Simulation summary

Formula	Space group	System	Functional	Result
TiTa4Fe5	#123	biaxially strained by +2.4% in the (001) plane, cell otherwise fixed	EAM (force field)	energy relative to the unstrained cell 16.83 meV/atom; mean in-plane stress, positive in tension 7.732 GPa
güggenite (MgCu2O3)	-	-0.5% [100] uniaxial strain	PET-OMAD-S (machine-learned potential)	energy relative to the unstrained cell 0.207 meV/atom; uniaxial stress, positive in tension -1.306 GPa
TiHf2VO8	#21	ε_biax = +1% in the (100) plane	CHGNet 0.3.0 (machine-learned potential)	energy relative to the unstrained cell 1.116 meV/atom; mean in-plane stress, positive in tension 1.407 GPa
Cd3Hg2ZnTe6	P3m1	+2.4% biaxial strain in the (0001) plane	Stillinger-Weber (force field)	energy relative to the unstrained cell 9.258 meV/atom; mean in-plane stress, positive in tension 1.842 GPa
Na2BePbP2	P3m1	-2% biaxial strain in the (0001) plane	PET-OMAD-S (machine-learned potential)	energy relative to the unstrained cell 6.900 meV/atom; mean in-plane stress, positive in tension -2.700 GPa
B7N3P3As	#44	+2.4% [001] uniaxial strain	PET-OMAD-S+D3(BJ) (machine-learned potential)	energy relative to the unstrained cell 6.657 meV/atom; uniaxial stress, positive in tension 9.600 GPa
CsOsF6	R-3m	+0.5% uniaxial strain along [1-100]	SevenNet-l3i5 (machine-learned potential)	energy relative to the unstrained cell 0.041 meV/atom; uniaxial stress, positive in tension 0.132 GPa
Ti2ZnGa	P4/mmm	+3.6% biaxial strain in the (001) plane	PET-OMat-S (machine-learned potential)	energy relative to the unstrained cell 10.14 meV/atom; mean in-plane stress, positive in tension 3.121 GPa
Co3Pd5	#123	biaxially strained by +3% in the (001) plane, cell otherwise fixed	LDA	energy relative to the unstrained cell 33.39 meV/atom; mean in-plane stress, positive in tension 12.61 GPa
SnGe3Se2Te2	#6	+6.75% [010]/[001] shear strain	rev-vdW-DF2	energy relative to the unstrained cell 4.004 meV/atom; shear stress 0.569 GPa
AlBPSb	Pm	-2% biaxial strain in the (001) plane	r²SCAN	energy relative to the unstrained cell 8.445 meV/atom; mean in-plane stress, positive in tension -3.112 GPa
CdMgZn3O5	P1	-1.2% uniaxial strain along [010]	PET-OMAD-S (machine-learned potential)	energy relative to the unstrained cell 0.531 meV/atom; uniaxial stress, positive in tension -1.093 GPa